| compound | method | remark | result |
|---|---|---|---|
| monoclinic ScTaO4(010) with an orthorhombic AlGaN2(010) [wurtzite (10-10)] overlayer | r²SCAN+rVV10 | - | separation work 1.86 J m⁻²; smallest cross-interface atomic separation 1.98 Å; interface dipole 0.46 eV |
| PbHfO3/KNbO3 on PbHfO3(001) | a dielectric-dependent hybrid with spin–orbit coupling | this method failed a lab check: barrier for electrons | CBM of KNbO3 relative to PbHfO3 -1.284 eV |
| Li-terminated LiAlO2(101) with a NiAl(110) overlayer | r²SCAN+rVV10 | this method failed a lab check: a work of adhesion's change between two substrates | ideal work of separation (W_sep) 0.77 J m⁻²; work of adhesion W_ad (at most 2γ_metal) 0.77 J m⁻²; equilibrium contact angle 128 degrees |
| monoclinic AlNbO4(110)/cubic GaSb(110) | r²SCAN+rVV10 with HSE06 band edges | - | VBM of AlNbO4 relative to GaSb -3.94 eV; CBM of AlNbO4 relative to GaSb 0.56 eV |
| GaAsSb (68.75% Sb)/GaAsSb (50% Sb) heterojunction on InP(110) | HSE06 with spin–orbit coupling | - | CBM of GaAs0.5Sb0.5 relative to GaAs0.3125Sb0.6875 -0.173 eV; VBM of GaAs0.3125Sb0.6875 relative to GaAs0.5Sb0.5 0.205 eV; computed energy gap of GaAs0.3125Sb0.6875 0.693 eV; computed energy gap of GaAs0.5Sb0.5 0.726 eV |
| WSe2/BiOI van der Waals heterostructure | r²SCAN+rVV10 with HSE06 band edges | this method failed a lab check: barrier for holes | VBM of BiOI relative to WSe2 -1.562 eV |
| film of AuCu3 on SiGe(110) | r2SCAN | - | interfacial energy 0.83 J m⁻² |
| PdZn on c-BN(110) | r²SCAN with HSE06 band edges | this method failed its lab check | electron injection barrier 2.40 eV; hole injection barrier 3.38 eV |
| cubic MgO(100) with a cubic ZrRu(100) overlayer | r²SCAN+rVV10 | this method failed a lab check: work of separation | separation work 1.39 J m⁻² |
| rhombohedral Sb2Te2Se(0001) with a cubic FeRh(111) overlayer | r²SCAN+rVV10 | this method failed a lab check: work of separation | separation work 1.72 J m⁻² |
| Mo(110) on HfO2(101) (tetragonal zirconia structure) | r²SCAN+rVV10 | this method failed a lab check: a work of adhesion's change between two substrates | ideal work of separation (W_sep) 1.87 J m⁻²; work of adhesion W_ad (at most 2γ_metal) 1.87 J m⁻²; equilibrium contact angle 116 degrees |
| orthorhombic BaBr2(100)/cubic RuGe(100) | r²SCAN+rVV10 with HSE06 band edges | - | VBM of BaBr2 relative to RuGe -2.84 eV; CBM of BaBr2 relative to RuGe 1.81 eV |
| cubic LaRu2(111) contact to orthorhombic BaCl2(001) | r²SCAN+rVV10 with HSE06 band edges | this method failed a lab check: a barrier's change between two metals on one substrate | electron injection barrier 1.37 eV; hole injection barrier 4.88 eV |
| film of ZrGe2 on CdS(000-1) | r2SCAN | - | interfacial energy -1.04 J m⁻² |
| tetragonal HfO2(101)/tetragonal ScVO4(100) | r²SCAN+rVV10 with HSE06 band edges | - | VBM of HfO2 relative to ScVO4 0.63 eV; CBM of HfO2 relative to ScVO4 2.79 eV |
| Al0.4375Ga0.5625As0.5Sb0.5/GaAsSb (62.5% Sb) heterojunction on InP(001) | HSE06 with spin–orbit coupling | - | CBM of GaAs0.375Sb0.625 relative to Al0.4375Ga0.5625As0.5Sb0.5 -0.344 eV; VBM of Al0.4375Ga0.5625As0.5Sb0.5 relative to GaAs0.375Sb0.625 -0.350 eV; computed energy gap of Al0.4375Ga0.5625As0.5Sb0.5 1.342 eV; computed energy gap of GaAs0.375Sb0.625 0.648 eV |